According to HISS, the (11-20) surface plane of trigonal CdPb<sub>2</sub>SeTe<sub>2</sub> [P3m1, No. 156] (6.6 Å film) has a theoretical band gap of 1.3 eV.

According to HSE06, rhombohedral Cu<sub>2</sub>RhBa [R-3m, No. 166] has a theoretical band gap of 0.0 eV.

According to r²SCAN, monoclinic ZnPbSeTe [P2/m, No. 10] has a theoretical band gap of 0.0 eV.

At the WC level, the (100) surface of VWMoGe6 [Fmm2] (4.6 Å film) shows a theoretical band gap of 0.0 eV.

At the r²SCAN level, the (0001) surface of Pt3Ag2 [P-3m1] (11.8 Å film) shows a theoretical band gap of 0.0 eV.

According to HSEsol+SOC, the (010) surface of V5Ge [Cmmm] (12.2 Å film) has a theoretical band gap of 0.0 eV.

According to HSE06, the (10-10) surface plane of rhombohedral ZnAu<sub>4</sub>LaMg<sub>2</sub> [R-3m, No. 166] (5.2 Å film) has a theoretical band gap of 0.0 eV.

At the TPSS level, orthorhombic PtSbSe [Pmn2<sub>1</sub>, No. 31] shows a theoretical band gap of 0.0 eV.

According to LDA, a (0001) film of MgGa2 (about 10 Å thick, with In for the outermost Ga) has a theoretical band gap of 0.0 eV.

At the r²SCAN level, the (010) surface plane of monoclinic Pd<sub>5</sub>Pt<sub>2</sub>Fe<sub>2</sub> [C2/m, No. 12] (7.6 Å film) shows a theoretical band gap of 0.0 eV.

At the HSE06 level, Pd2Ga [P-1] shows a theoretical band gap of 0.0 eV.

At the r²SCAN level, the (100) surface of Sc5HfN4 [C2/m] (13.4 Å film) shows a theoretical band gap of 0.0 eV.

At the HSE12 level, orthorhombic Au<sub>2</sub>TaNb<sub>2</sub> [Fmmm, No. 69] shows a theoretical band gap of 0.0 eV.

At the HSE06 level, a slab model of the (010) surface of SnAg<sub>5</sub> (about 9 Å thick ({110} on the underlying cubic axes), with Au for the outermost Ag) shows a theoretical band gap of 0.0 eV.

At the HSE12 level, the (100) surface plane of monoclinic Zn<sub>3</sub>Cd<sub>3</sub>S<sub>4</sub>Se<sub>2</sub> [C2, No. 5] (18.1 Å film) shows a theoretical band gap of 2.9 eV.

At the HSE06 level, the (111) surface plane of cubic In<sub>2</sub>Y<sub>6</sub>N [Fm-3m, No. 225] (16.6 Å film) shows a theoretical band gap of 0.0 eV.

At the GFN1-xTB (tight binding) level, monoclinic WNbSe<sub>4</sub> [Cm, No. 8] shows a theoretical band gap of 0.0 eV.

At the HSE06 level, tetragonal La<sub>2</sub>AcO<sub>4</sub>I [P4/mmm, No. 123] shows a theoretical band gap of 4.0 eV.

According to HSE06, a sheet of In4Te3S has a theoretical band gap of 1.9 eV.

According to r²SCAN, the (11-20) surface plane of rhombohedral ordered Ba<sub>0.5</sub>Sr<sub>0.5</sub>Cl<sub>2</sub> [R-3m, No. 166] (7.5 Å film) has a theoretical band gap of 5.2 eV.

According to r²SCAN, the (110) surface plane of cubic InPdPtCa [F-43m, No. 216] (4.7 Å film) has a theoretical band gap of 0.0 eV.

At the BEEF-vdW level, the (110) surface plane of tetragonal Zn<sub>4</sub>TaZr<sub>5</sub> [P4/mmm, No. 123] (7.1 Å film) shows a theoretical band gap of 0.0 eV.

At the HSE06 level, the (110) surface plane of cubic InMgLi<sub>2</sub> [Fm-3m, No. 225] (11.7 Å film) shows a theoretical band gap of 0.0 eV.

According to GLLB-SC, the (100) surface of MgBiS2Br [C2/m] (18.9 Å film) has a theoretical band gap of 2.6 eV.

According to HSE12s, the (10-10) surface plane of hexagonal Co<sub>3</sub>Y<sub>2</sub>Ge [P6<sub>3</sub>/mmc, No. 194] (4.5 Å film) has a theoretical band gap of 0.0 eV.

At the PBEsol+DMFT level, cubic RuLaNaCsO<sub>6</sub> [F-43m, No. 216] shows a theoretical band gap of 0.0 eV.

At the HSE06 level, the (11-20) surface plane of trigonal Al<sub>3</sub>Cu<sub>2</sub>Ta<sub>3</sub> [P3m1, No. 156] (6.5 Å film) shows a theoretical band gap of 0.0 eV.

At the HSEsol level, the (110) surface plane of tetragonal Ir<sub>8</sub>BaP<sub>4</sub> [I4/m, No. 87] (22.0 Å film) shows a theoretical band gap of 0.0 eV.

At the HISS level, the (010) surface plane of orthorhombic SrS<sub>3</sub> (strontium trisulfide) [Aea2, No. 41] (16.1 Å film) shows a theoretical band gap of 2.7 eV.

At the PBEsol level, the (010) surface plane of monoclinic LuRb<sub>3</sub>F<sub>6</sub> [C2/m, No. 12] (13.1 Å film) shows a theoretical band gap of 4.9 eV.

According to r2SCAN+rVV10, a 2D form of orthorhombic Sc<sub>2</sub>S<sub>2</sub>BrI [Pmm2, No. 25] (1 layer) has a theoretical band gap of 2.2 eV.

At the HSE06 level, the (100) surface of U2Co2In [P4/mbm] (3.7 Å film) shows a theoretical band gap of 0.0 eV.